Computed values

compound  space group  system  method  result  expt.
Ga4AlAs5  Cm  (010) surface, 8.2 Å film  vdW-DF  EA 3.79 eV  -
fluorite CdF2  Fm-3m  -  GW (G0W0@PBE)  theoretical band-gap energy 5.45 eV  band gap 8.0 eV (approximate)
1T'-molybdenum ditelluride  -  -  PBE+D3(BJ)  mean spacing of neighbouring layers 6.632 Å  -
HfGeO₄ (hafnium germanate)  Cmmm, orthorhombic  -  vdW-DF2  hole eff. mass (directional harmonic avg.) 1.714 m_e  -
InGaAlP3  Imm2  (010) surface, 4.0 Å film  GGA-PBE  theoretical band-gap energy 1.69 eV  -
TaNb2B2  P4/mbm  -  PET-OMat-S (machine-learned potential)  polycrystalline shear modulus in the Voigt-Reuss-Hill approximation 167.0 GPa; Young's modulus (Voigt–Reuss–Hill average) 410.4 GPa; second-order elastic constant C11 490.7 GPa; second-order elastic constant C12 131.1 GPa; second-order elastic constant C13 148.6 GPa; second-order elastic constant C33 434.5 GPa  -
Ni₃Sn₄  C2/m, monoclinic  (001) facet, thickness t = 5.0 Å  GGA-PBEsol  electron work function 4.42 eV  -
CdMg₃F₈  C2/m, monoclinic  oxygen substituting for fluorine (site 3 of 3), x_O = 6.25%  r²SCAN  cell length a 9.271 Å; cell length b 6.367 Å; c lattice constant 4.822 Å; mean distance between the dopant and its 3 nearest neighbours 2.079 Å; relative change in volume per atom 0.583 %  -
zinc-blende ZnSe  F-43m, cubic  -  PET-OMat-S+D3(BJ) (machine-learned potential)  ΔHf -0.66 eV/atom  formation enthalpy -163.2 kJ/mol, or -0.8457 eV/atom (zincblende, 300 K)
α-quartz beryllium fluoride  -  lithium substituting for beryllium, x_Li = 5.56%  WC  total magnetization of the cell 1 μ_B; maximum atom-resolved spin moment 0.140 μ_B  -
K₂Mg₃Ga₃  R3m, rhombohedral  neutral magnesium-on-gallium antisite (next to 4 Ga and 4 K), supercell size: 32 atoms  AM05  electronic DOS in a window of about ±0.4 eV centered on the Fermi energy 0.297 states/eV per atom  -
Y₃InAlN₅  Imm2, orthorhombic  -  r²SCAN  ΔHf -1.31 eV/atom  -